the first intermediate in the aqueous cleavage of the Si-As bond of SiF3-AsH2 (a cluster model of arsenic-doped silicon) by HF2⁻ (3 further explicit waters, etchant at 1 mol/L, associative path; at this point: adduct) was studied in ωB97M-V/SMD//B3LYP-D4, where its Wiberg bond order between the central Si and the leaving As equals 0.90, its intrinsic atomic orbital partial charge on the central silicon atom equals 1.75 e and its leaving As atom charge (IAO) equals -0.14 e.